Simulation summary

SrPdF6 in R-3m was studied in r2SCAN meta-GGA, where its a-axis lattice constant equals 7.225 Å, its c-axis lattice parameter equals 6.933 Å, its theoretical density equals 4.896 g/cc and its mean nearest-neighbour distance equals 2.012 Å.
Within r2SCAN meta-GGA, Mn4SSe2Te in Pmm2 (external pressure of 2 GPa) is found to have a net spin moment of 2.49 Bohr magnetons per atom.